compound  symmetry  system  method  remark  result
CdI2-type MgBr2  P-3m1  sheet, 2 layers  PBE+D3  -  electron affinity χ 2.33 eV
Hg2Zn3S4Se  Imm2  (010) surface plane, 7.9 Å film  r²SCAN+D4  doubtful: it includes the strain energy of another functional's geometry  surface energy γ 0.46 J m⁻²